Simulation summary

formula	space group	case	method	mean outward shift of the defect site's first shell of neighbours [Å]	largest shift of a host atom [Å]
Al2 Cu1 Mo5	P-4m2, No. 115	neutral vacancy on the aluminum sublattice, 32-atom cell	r2SCAN	-0.027	0.060
Cl2 O2 Pb2 Sr1	C2/m, No. 12	neutral lead on the strontium site, 28-atom cell	r2SCAN+rVV10	0.023	0.052
Ni2 Pd1 Se2	C2/m, No. 12	neutral vacancy on the nickel sublattice, 40-atom cell	r2SCAN	-0.016	0.076
Ga2 In2 S1 Se3	Pm, No. 6	neutral vacancy on the gallium sublattice (next to 1 Ga, 2 S and 1 Se), 32-atom cell	r2SCAN+D3(BJ)	0.139	0.914
Cd1 Mg3 O8 Sn2	Imm2, No. 44	neutral cadmium on the tin site, 28-atom cell	r2SCAN	0.106	0.135
F6 Li1 V1	C2/m, No. 12	neutral vacancy on the lithium sublattice, 32-atom cell	r2SCAN	0.046	0.104
Rb2LiTiCl6	P-3m1	neutral Rb vacancy, 30-atom cell	r2SCAN	0.048	0.065
Cr1 Nb3	Fm-3m, No. 225	neutral vacancy on the chromium sublattice, 32-atom cell	r2SCAN	-0.025	0.038